| Crystal | Case | Method | Result |
|---|---|---|---|
| first transition state in the aqueous cleavage of the Ga-O bond of Ga(OH)2(H2O)-OGa(OH)2(H2O) (a cluster model of Ga2O3) by oxalic acid | 3 further explicit waters, etchant at 1 mol/L, a path on which the metal first binds the new group; at this point: Ga-O forms | ωB97M-V/SMD//B3LYP-D4 | Wiberg index of the scissile Ga–O bond to the leaving group 0.44; Wiberg index for the partially formed Ga-O bond 0.21 |
| the first transition state in the aqueous cleavage of the Ga-O bond of Ga(OH)2(H2O)-OGa(OH)2(H2O) (a cluster model of Ga2O3) by NH2OH (by its O) | 3 further explicit waters, etchant at 1 mol/L, a path on which the metal first binds the new group; at this point: Ga-O forms and H transfer | ωB97M-V/SMD//B3LYP-D4 | Wiberg index of the scissile Ga–O bond to the leaving group 0.46; leaving-oxygen IAO charge -0.83 e |